First-principles data

Within r2SCAN, the strontium oxide SrO₂ in I4/mmm is found to have an elastic stiffness constant C11 of 178 GPa, an elastic stiffness constant C12 of 68.3 GPa, an elastic stiffness constant C13 of 41.6 GPa, an elastic stiffness constant C33 of 135 GPa, an elastic stiffness constant C44 of 36.0 GPa and an elastic stiffness constant C66 of 67.9 GPa.